Calculated properties

Compound, Symmetry, System, Functional, Surface energy [J/m^2]
barium titanate, No. 12, "(001) face, slab thickness = 12.1 Å", r²SCAN, 0.73
IrCu3, P4/nmm, "(100) surface, 6.7 Å film", r²SCAN, 2.19